DFT results

transition state for gas-phase oxidative addition of HCl to Pt(CH2CHCH2)2 to give PtH(CH2CHCH2)2Cl, singlet path / ωB97X-D3(BJ) / Cl-H distance (breaking bond) 1.83 Å / Cl-H Mayer bond order (breaking bond) 0.30 / Pt-Cl distance (forming bond) 2.59 Å / Pt-Cl Mayer bond order (forming bond) 0.45 / Pt-H distance (forming bond) 1.59 Å / Pt-H Mayer bond order (forming bond) 0.59
gas-phase oxidative addition CuCp + HCl → CuHCpCl / ωB97X-D3(BJ) (remark: a species has a lower, rearranged form; the path may end in a higher isomer of the product; a species is a high-lying triplet, not what would really form) / Cl-H distance (broken bond, in the product) 3.52 Å / Cl-H Mayer bond order (broken bond, in the product) 0.04 / Cu-Cl distance (new bond in the product) 2.14 Å / Cu-Cl Mayer bond order (new bond in the product) 0.89 / Cu-H distance (new bond in the product) 1.52 Å / Cu-H Mayer bond order (new bond in the product) 0.80